Computed values

OsAl in Pm-3m, Mn on Os's site by RPBE on r2SCAN geometries (remark: not checked against measurements) -> defect formation energy of dissolved Mn, chemical potentials fixed by bulk Mn and bulk Os -0.06 eV
wurtzite GaN in P63mc, Ca on Ga's site next to P on N's site, in its lowest form at each charge by DD-r2SCAN (remark: not checked against measurements) -> relaxation volume ΔV_rel of the +1 charge state, Fermi energy at the valence band edge 23.8 Å3, relaxation volume in charge state +1 with the Fermi level at the conduction band minimum 29.8 Å3, gradient of formation energy against tensile biaxial strain, (001) plane, charge +1, p-type limit (EF at VBM) -452 meV/%, rate of change of the formation energy with uniaxial-stress tensile strain along [100], q = +1, Fermi energy at the valence band edge, lowest value over orientations -244 meV/%, max. dE_f/dε over orientations (uniaxial stress ∥ [100], tensile ε > 0, q = +1, EF = E_VBM) -29 meV/%
zinc-blende ZnS(110), with one H2S for each top Zn, a third of them split into SH and H, Si atom (in Cl5Si2; bonded to 3 Cl and Si) of the adsorbed product of the step S-H* + Si2Cl6 → S-Si(SiCl3)Cl2* + HCl (SiCl3 = trichlorosilyl), coverage 0.82 per nm² by PBEsol ΔSCF on r2SCAN+rVV10 geometries (remark: its lab check passed, but had no case like this; the surface is metastable, as it has a lower form; the product may have lower forms) -> binding energy Eb of the silicon 2p3/2 level with respect to the vacuum level of the surface without adsorbates (calibrated to one measured line) 107.56 eV
bare Rh(111) surface, band of the Al-C stretch of CH3 bonded to Al (mixed with the rock of CH3 bonded to Al; one mode per cell) at the reacting site before the step Cl* + AlMe2* → AlMe2Cl (earlier: AlMe2Cl monomer dissociates at its bond to Cl), simulation cell of 1.0 nm² by r2SCAN+rVV10 (remark: not checked against measurements) -> IIR per cell (E ⊥ surface) 29 km/mol
dangling bond on a Ga atom bonded to three N, with F added, near the interface of Si3N4 on the polar orientations of Al0.25Ga0.75N, 0.6 Å into Al0.25Ga0.75N from its metal-face (0001) plane, which forms interface 1 with Si3N4 by HSE06 (remark: one site in one model; the site was built around H, so may be tight; a lower structure may be missing; the passivant also bonds to other atoms; not checked against measurements) -> binding energy of F (positive for bound) referenced to the F interstitial 6.0 Å deep in Al0.25Ga0.75N, EF at midgap of Al0.25Ga0.75N 3.98 eV
near-interface O vacancy in interface model 2 of GeO2 on Ge(001), 1.5 Å into the Ge from interface 1, total charge 0, reaction: Ge-Ge + H2O → Ge-OH + H-Ge by r2SCAN+rVV10 + transition-state theory with a kT/h prefactor (remark: one path at one site in one model; not checked against measurements) -> log10(kf/s⁻¹) with zero-point energy correction at 125 °C -11.6, log10(kf/s⁻¹) with zero-point energy correction at 400 °C -1.3
PH3 adsorbed on bare β-Si3N4(10-10), coverage 0.76 per nm², intact by r2SCAN+rVV10 -> shortest interfacial P-Si bond, adsorbate P to substrate Si 2.34 Å, maximum change in P–H bond length upon adsorption -0.014 Å
Zn on Hf's site near the interface of amorphous HfO2 on amorphous InGa3Zn2O8, 2.5 Å into the amorphous HfO2 from interface 2, at a site bonded to 6 O by r²SCAN (remark: one site in one model; a metastable level in HSE06; includes a wider rearrangement of the stack; involves a charge at which the stack's own anions bond to each other; not converged with the cell's size; the same calculation in HSE06 missed its lab check) -> trap energy ET − EV for the 0/-1 transition, with respect to the a-InGa3Zn2O8 valence band 1.20 eV
nickel incorporated at one Sc lattice site 4.8 Å beneath the ScSi(010) surface (Sc-terminated), axis convention c < a < b by rev-vdW-DF2 (remark: this method missed its lab check on pure metals) -> energy change on replacing one Sc with Ni (solid Sc and ferromagnetic solid Ni reservoirs) 2.31 eV
amorphous InGaZnO_x (In/Ga/Zn molar ratio 1/3/6), O atom (bonded to 1 Ga and 2 Zn; 3.22 Å from the defect) at an O vacancy holding one H (charge +1; as H on metal; the missing O was bonded to 1 Ga and 3 Zn; nearest metals Zn at 1.8 Å, Zn at 1.8 Å, Zn at 2.7 Å, Zn at 2.9 Å and Ga at 2.9 Å) by r²SCAN (remark: such values missed their lab check; a learned potential made the glass; includes a lasting rearrangement of the glass) -> C_Q(¹⁷O) 4.27 MHz, EFG tensor asymmetry 0.62
amorphous InGaZnO_x (In/Ga/Zn molar ratio 1/3/2), O atom (bonded to 1 In, 1 Ga and 1 Zn; 3.71 Å from the defect) at an O vacancy (charge 0; the missing O was bonded to 1 In, 2 Ga and 1 Zn; nearest metals In at 1.6 Å, Ga at 2.0 Å, Zn at 2.1 Å, Ga at 2.2 Å and Zn at 3.6 Å) by HSE06 on r2SCAN geometries (remark: such values missed their lab check; a learned potential made the glass) -> C_Q(¹⁷O) 4.27 MHz
cubic MgZn3Se4 in P-43m, No. 215, Ca substituting for Mg (Ca_Mg), ordered alloy by DD-RSH-CAM -> shortest Ca–Se separation, defect charge 0 2.73 Å, Ca displacement from the ideal lattice site, charge state 0 0.01 Å
Dy2O3 in Ia-3, vanadium (V, which isn't a vacancy) on Dy's site, on the 24d site with 6 O neighbours at a mean 2.28 Å by r2SCAN with HSE06 band edges (remark: such peaks were too low in GaN; this method missed its lab check on levels) -> PL peak position for radiative hole capture by the 0 charge state 1.82 eV
polar o-phase (Pca21) Hf0.5Zr0.5O2 (100) film with 6 layers of metal ions and vacuum on both sides, P ∥ c, alternating Hf/Zr planes, 1×2 supercell, unpassivated, 2 Sm_Hf + 1 V_O per 51 Å² cell, dopants in the subsurface cation layer of the face with the lower pre-doping vacuum level by one-shot HSE06 on r2SCAN+rVV10 orbitals and geometries (remark: not checked against measurements) -> Sm dopant solution energy vs. bixbyite Sm2O3 taken in and monoclinic HfO2 expelled 0.620 eV per Sm
Si(100)-(2×1):H,NH2 (one of each per dimer, NH2 at the same end of every dimer in a row), band of the bend of NH bonded to two Si (the lower in wavenumber of 2 such; one mode per cell) at the reacting site after the step N-H* + SiMe3(NMe2) → N-SiMe3* + HNMe2, simulation cell of 1.2 nm² by r2SCAN+rVV10 (remark: the product may have lower forms) -> relative weight of the specified vibration in the band 66 %
cubic Al3Sc in Pm-3m, No. 221, L1₂, equal biaxial tensile strain within (100), zero stress normal to the plane by r²SCAN (remark: past the first instability in r2SCAN) -> lowest Christoffel eigenvalue ρv² over all propagation directions (10% biaxial strain) -22.6 GPa
amorphous gallium-zinc oxide (1:5 Ga:Zn), O atom (bonded to 1 Ga and 3 Zn; 3.15 Å from the defect) at interstitial H (charge +1; as a hydroxyl; nearest metals Zn at 2.4 Å, Zn at 2.5 Å, Zn at 2.5 Å, Zn at 2.6 Å and Zn at 2.8 Å) by r²SCAN (remark: such values missed their lab check; a learned potential made the glass; includes a lasting rearrangement of the glass) -> C_Q(¹⁷O) 3.73 MHz, EFG tensor asymmetry 0.65
shorted MIM capacitor with a wurtzite Al0.67Sc0.33N(0001) dielectric and W(110) electrodes, 10 cation monolayers, alloy ordered with zigzag chains of the minor cation, misfit taken up by straining the bcc W, atomically abrupt interfaces, no domain walls by r2SCAN+rVV10 (remark: not checked against measurements) -> minimum in-plane principal strain applied to the electrode to match the film (positive for tension) -4.7 %, max. principal electrode strain for lattice matching to the film (tensile > 0) 3.2 %
SiHCl3(ads) → SiCl3(ads) + H(ads) on iPr-amd-precovered (1.3 nm⁻²) Co/Si-terminated CoSi(100), 1.56 nm² cell, iPr-amd: N,N'-diisopropylacetamidinate by harmonic transition-state theory on rev-vdW-DF2 (remark: this method missed its lab check on clean surfaces' barriers; may be too fast, as any rise to the separated fragments isn't counted) -> log10 of the forward rate constant in s⁻¹ at 200 °C 9.2, log10 of the forward rate constant in s⁻¹ at 300 °C 9.8, log10 of the forward rate constant in s⁻¹ at 400 °C 10.3
splitting of surface-bound SiH2I2 into surface-bound SiHI2 and H on the Ni/Si-terminated (111) face of NiSi already carrying 2.6 PF3 adsorbates per square nanometer, A = 1.16 nm² by optB88-vdW//rev-vdW-DF2 (remark: the same calculation in rev-vdW-DF2 missed its lab check on clean surfaces' barriers; it may split as it lands; the barrier may be too high, as the path starts above the reactants' lowest state; the layer rearranges into a higher form than its reference, and a lower one may exist) -> energy barrier for the surface reaction from the adsorbed initial state 0.62 eV
splitting of adsorbed SiH2Cl2 into adsorbed SiH2Cl and one chlorine adatom on Si-terminated TaSi2(10-12) with silicon predeposited at an areal density of 11.8 atoms/nm², A = 1.53 nm² by harmonic transition-state theory on RPBE//rev-vdW-DF2 -> log10 of the reverse rate coefficient in s⁻¹ per surface site at 300 °C, for unit coverages of the reacting species -5.2, log10 of the reactive sticking coefficient at 300 °C -13.9
the reaction CH3CH(CH3)OH* → CH3CH(CH3)O* + H* on Ru(0001) precovered with 1.3 dmpd per nm², 1.59 nm² cell, dmpd: 2,4-dimethylpentadienyl by RPBE//rev-vdW-DF2 (remark: any barrier to entering the layer is left out) -> apparent activation energy relative to the gas-phase reactant 0.89 eV
monoclinic ZrO2 in P21/c, No. 14, complex formed by Nb substituting for Zr and Cl substituting for O (Nb_Zr–Cl_O), charge +1, spin 1/2, on the O site with 3 Zr at a mean 2.09 Å, about C1 symmetry, nucleus: Zr with 7 O at 2.05 to 2.26 Å, 3.48 Å from the atom with the most spin by PBEsol on HSE06 geometries (remark: hardly checked against measurements for such a metal; the isotropic part lacks core polarization) -> Zr-91 spin-dipolar hyperfine constant A_dip (A∥ = A_iso + 2A_dip) -0.48 MHz
amorphous InGaZnO_x (In/Ga/Zn molar ratio 3/1/1), O atom (bonded to 4 In; 3.13 Å from the defect) at an O vacancy (charge +2; the missing O was bonded to 2 In, 1 Ga and 1 Zn; nearest metals Zn at 2.3 Å, In at 2.5 Å, In at 2.7 Å, Ga at 2.9 Å and In at 3.1 Å) by r²SCAN (remark: such values missed their lab check; a learned potential made the glass) -> C_Q(¹⁷O) 2.04 MHz, EFG tensor asymmetry 0.45